DFT results

Compound & Space group & System & Theory & Remark & Net p spin on the atom (in its PAW sphere) [electrons] \\
\hline
HfZrO4 & Pc & Y on Zr's site next to interstitial H, polar orthorhombic phase, Hf and Zr in alternate (001) planes, charge +1, spin 1/2, about C1 symmetry, nucleus: O with 2 Hf at 2.08 to 2.13 Å, 1 Zr at 2.21 Å and 1 Y at 3.02 Å, 2.72 Å from the atom with the most spin & HSE06 & a lower, rearranged state exists & 0.040 \\
AlN & - & Hf–vacancy defect pair (Hf$_\text{Al}$–V$_\text{Al}$), charge -1, spin 1/2, about C1 symmetry, nucleus: N with 3 Al at 1.87 to 1.89 Å, with the most spin & HSE06 & - & 0.523 \\
MgO & - & Li–Na defect pair (Li$_\text{Mg}$–Na$_\text{Mg}$), charge -1, spin 1/2, about Cs symmetry, nucleus: O with 4 Mg at 2.03 to 2.16 Å and 1 Na at 2.26 Å, with the most spin & HSE06 & HSE06, which gave the structure, may spread the hole too far & 0.577 \\
α-quartz SiO$_{2}$ & No. 154 & Ge–Zr defect pair (Ge$_\text{Si}$–Zr$_\text{Si}$), charge -1, spin 1/2, about C1 symmetry, nucleus: O with 1 Si at 1.59 Å and 1 Ge at 1.83 Å, 1.83 Å from the atom with the most spin & HSE06 & a lower, rearranged state exists & 0.098 \\
monoclinic ZrO$_{2}$ & No. 14 & Pt-for-Zr substitution, charge +2, spin 1, about C1 symmetry, nucleus: O with 1 Pt at 1.93 Å and 2 Zr at 2.12 to 2.20 Å, 2.66 Å from the atom with the most spin & HSE06 & a lower, rearranged state exists & 0.089 \\
BN & F-43m & Be on B's site next to a vacancy of N, charge +1, spin 1/2, about C3v symmetry, nucleus: Be with 3 N at 1.60 Å, part of the defect, 2.85 Å from the atom with the most spin & HSE06 & - & 0.031 \\
InGaZnO4 & P2/m & N on O's site next to W on In's site, Ga and Zn ordered in rows, charge +1, spin 1/2, on the In site with 6 O at a mean 2.19 Å and the O site with 1 Ga and 3 In at a mean 2.15 Å, about Cs symmetry, nucleus: O with 1 Zn at 2.02 Å, 1 W at 2.05 Å and 2 In at 2.19 to 2.24 Å, 2.05 Å from the atom with the most spin, mean of 2 alike & HSE06 & sensitive to the k-mesh & 0.008 \\
HfSiO$_{4}$ & No. 141 & Al–Si defect pair (Al$_\text{Si}$–Si$_\text{Hf}$), charge 0, spin 1/2, about C1 symmetry, nucleus: O with 1 Si at 1.78 Å and 1 Al at 1.87 Å, with the most spin & HSE06 & a lower, rearranged state exists & 0.441 \\